First-principles data

LiS<sub>2</sub>Sb in C2/c was studied in PBEsol, where its mean atomic volume equals 19.7 Å^3/atom.

A neutral oxygen interstitial defect in NZr in P6<sub>3</sub>/mmc (36 atoms per supercell) was studied in r2SCAN, where its D(E) averaged from about 0.4 eV below to about 0.4 eV above E<sub>F</sub> equals 0.241 states/eV per atom.